{"formula": "reaction Ru(C2H5)Cp(CO)2* + O* → Ru(CH3CH)Cp(CO)2* + OH* on Ru(0001) precovered with 5.0 O per nm²", "case": "in-plane cell area 1.59 nm²", "xc": "harmonic transition-state theory on rev-vdW-DF2", "remark": "this method missed its lab check on clean surfaces' barriers; may be too fast, as any rise to the separated fragments isn't counted", "lg(k_f/s⁻¹) at 200 °C, site-normalised, unit coverages": 2.9, "lg(k_f/s⁻¹) at 300 °C, site-normalised, unit coverages": 4.6, "lg(k_f/s⁻¹) at 400 °C, site-normalised, unit coverages": 5.9}
{"formula": "surface reaction HCOOH_ads → CHOH_ads + O_ads on Mo(110) with 6.2 × 10¹⁴ cm⁻² of preadsorbed O", "case": "in-plane cell area 1.12 nm²", "xc": "harmonic transition-state theory on rev-vdW-DF2", "remark": "this method missed its lab check on clean surfaces' barriers; the layer rearranges into a higher form than its reference, and a lower one may exist; the barrier may be too high, as the path starts above the reactants' lowest state", "log₁₀ of the forward rate constant k_f (s⁻¹) at 200 °C": 9.5, "log₁₀ of the forward rate constant k_f (s⁻¹) at 300 °C": 10.2, "log₁₀ of the forward rate constant k_f (s⁻¹) at 400 °C": 10.6}